Simulation summary

interstitial hydrogen in amorphous gallium zinc oxide (Ga:Zn = 1:5), charge +1, as a hydroxyl whose O is bonded to Zn at 2.01 Å, Zn at 2.05 Å, Zn at 2.16 Å, with the next O 1.68 Å from H
functional: r2SCAN meta-GGA
remark: a learned potential made the glass; this method's wavenumbers just missed their lab check
calculated harmonic O-H stretch frequency: 2983 cm^-1
O–H bond distance: 1.002 Å
Bader charge on H: 0.61 e

sinoite (disilicon dinitride oxide), H_i, charge +1, atom: Si with 1 O at 1.61 Å and 3 N at 1.70 to 1.83 Å, 2.2 Å from the defect
functional: HSE06 ΔSCF on r2SCAN geometries
remark: such values missed their lab check; the frozen core may make Si's shifts 10 to 20% too large
EB(Si 2p) − EB(Si 2p, perfect crystal): 1.25 eV

neutral Co atom interacting with a neutral Hf atom in vacuum, lowest electronic state found, relative to the separate atoms
functional: scalar-relativistic PBE0
remark: not checked against measurements; lacks spin-orbit coupling, which matters here
interatomic potential energy U(r) at r = 1.6 Å: 1.721 eV
interatomic potential energy U(r) at r = 1.8 Å: -1.033 eV
interatomic potential energy U(r) at r = 2 Å: -1.362 eV

hydroxylated monoclinic HfO2(-111), with 2.3 terminal OH and 2.3 bridging OH per nm², surface Hf atom (bonded to 6 O, and to N of the adsorbate; 1.8 Å below the adsorbate-free surface's top heavy atom) beside intact adsorbed 1,2,4-triazole, coverage 0.76 per nm²
functional: PBEsol ΔSCF on r2SCAN+rVV10 geometries
remark: its lab check passed, but had no case like this; its calibration, in a metal, may not carry over; less sure for a transition metal in a compound
Hf 4f7/2 XPS peak position on a binding-energy scale zeroed at the adsorbate-free surface's vacuum level and calibrated with one measured line: 21.08 eV

amorphous In-Ga-Zn-O (In:Ga:Zn = 1:1:2), O atom (bonded to 2 In and 1 Zn at 1.91 to 2.07 Å), defect-free, quenched sample 6
functional: r2SCAN meta-GGA
remark: such values missed their lab check; a learned potential made the glass
¹⁷O QCC (C_Q): 3.26 MHz
quadrupolar asymmetry parameter ηQ: 0.66

gas-phase DI channel e⁻ + AlHBr2 → 2e⁻ + AlHBr⁺ + Br
functional: r2SCAN-D4//ωB97X-D3(BJ)
remark: not checked against measurements
thermochemical threshold at 0 K: 11.72 eV

elementary step SiH4* → SiH3* + H* on O-covered Mo(110) with 8.0 preadsorbed O atoms per nm², 1.12 nm² cell
functional: r2SCAN+rVV10//rev-vdW-DF2
remark: the same calculation in rev-vdW-DF2 missed its lab check on clean surfaces' barriers; the layer rearranges into a higher form than its reference, and a lower one may exist; an adsorbed state may be short-lived; the top lies below the separated reactants or products
Ea of the reverse step, with the products adsorbed apart as the reference: -0.27 eV

bare W(110), reaction Ru(tmm)(CO)3 → C7H5O3Ru* + H* (by C-H scission; Ru(tmm)(CO)3 = tricarbonyl(trimethylenemethane)ruthenium) at a full inhibitor layer of trimethoxy(propyl)silane (bound by Si(nPr)(OMe)3 → SiC5H13O2* + CH2O* + ½ H2; 2.0 per nm²), less one molecule per cell,, 1.48 nm² cell
functional: r2SCAN+rVV10
remark: the reference layer relaxed to a lower form
qB(reacting C, TS) from Bader charge analysis: -0.62 e
qB(reacting H, TS) from Bader charge analysis: -0.15 e

amorphous InGaZnO4 generated with a cooling rate of 270 K/ps, In atom (neighbours O at 2.09, 2.10, 2.15, 2.18 and 2.27 Å; nearest metal Ga at 3.15 Å; 2.42 Å from the defect) at an O vacancy (charge +1; the missing O was bonded to 2 In and 2 Zn; nearest metals Zn at 1.8 Å, In at 2.0 Å, Zn at 2.1 Å, In at 2.4 Å and Ga at 3.4 Å)
functional: HSE06 on r2SCAN geometries
remark: a learned potential made the glass; it may ionize in a larger cell; this form is never the stable one in HSE06
integrated s spin density within the atom's PAW sphere: 0.008 electrons
p contribution to the atom's net spin in its projector augmented-wave (PAW) sphere: 0.001 electrons
nd↑ − nd↓ in the atom's PAW sphere: 0.002 electrons

clean (100)-oriented TiN surface, reaction [C6H4N3]* + Ru(tmm)(CO)3 → [C6H4N3]Ru(tmm)(CO)2* + CO (Ru(tmm)(CO)3 = tricarbonyl(trimethylenemethane)ruthenium) at a full inhibitor layer of benzotriazole (bound by benzotriazole → C6H4N3* + ½ H2; 5.0 per nm²), 1.78 nm² cell, gas at 10 Pa
functional: transition-state theory on r2SCAN+rVV10
remark: not checked against measurements; from a constrained structure, not a true saddle; other bonds change too; the final products' energy is unknown; with estimated vibrations
log10 of the net rate per site in s⁻¹ at 150 °C, for this reaction in the absence of competing ones: -70.6
log10 of the net rate per site in s⁻¹ at 250 °C, for this reaction in the absence of competing ones: -57.6
log10 of the net rate per site in s⁻¹ at 350 °C, for this reaction in the absence of competing ones: -48.7

neutral Br atom interacting with a neutral Pt atom in vacuum, lowest electronic state found, relative to the separate atoms
functional: scalar-relativistic CCSD(T)
remark: not checked against measurements
interatomic potential energy U(r) at r = 0.5 Å: 3222.2 eV
interatomic potential energy U(r) at r = 0.6 Å: 1694.5 eV
interatomic potential energy U(r) at r = 0.7 Å: 965.2 eV
interatomic potential energy U(r) at r = 0.8 Å: 581.2 eV
interatomic potential energy U(r) at r = 0.9 Å: 357.5 eV
interatomic potential energy U(r) at r = 1 Å: 221.3 eV

ion-pair production in the gas phase (e + AlCl(AsH3) → AsH3⁺ + AlCl⁻ + e)
functional: r2SCAN-D4//ωB97X-D3(BJ)
remark: not checked against measurements
thermochemical threshold at 0 K: 9.49 eV

4H-silicon carbide, Cu_Si, 4H polytype, charge +1, spin 1, on the hexagonal site of Si, about C1 symmetry, nucleus: C with 3 Si at 1.87 to 1.90 Å and 1 Cu at 2.00 Å, 3.3 Å from the atom with the most spin
functional: HSE06 hybrid DFT
isotropic ¹³C hyperfine coupling constant: 17.9 MHz
¹³C anisotropic hyperfine parameter b (A∥ = a + 2b): 12.4 MHz
integrated spin magnetization in the atom's Voronoi volume: 0.265 electrons
PAW-sphere s spin population of the atom: 0.010 electrons
l = 1 component of the spin population in the atom's PAW sphere: 0.142 electrons

Ta (Im-3m), free-standing 1.17 nm thick (110) film, 5 atomic layers
functional: r2SCAN meta-GGA
remark: not checked against measurements
energy ΔE above the bulk crystalline phase (T = 0 K): 0.492 eV/atom
excess energy per unit nominal surface area at 0 K: 2.55 J/m^2

interstitial oxygen in amorphous gallium zinc oxide (Ga:Zn = 1:2), at a site where it rests at charge 0 as a peroxide ion, with O bonded to Ga at 1.89 Å, Zn at 2.03 Å, and O bonded to Zn at 2.05 Å, Zn at 2.23 Å, Zn at 2.24 Å, Fermi level at the conduction band minimum, against ½O2
functional: HISS
remark: a learned potential made the glass; not checked against measurements, and a related check on crystals missed; one site in one model
defect formation energy, q = 0: 0.64 eV
defect formation energy, q = -2: -2.98 eV

Al(CH3)3Cl_ads + Rh(PF3)2_ads → Rh(CH3)(PF3)2_ads + Al(CH3)2Cl_ads over Rh(211)
functional: harmonic transition-state theory on RPBE//rev-vdW-DF2
remark: only an estimate, as no saddle converged
log10 of the reverse rate constant in s⁻¹ at 300 °C, per site at unit coverages: -7.7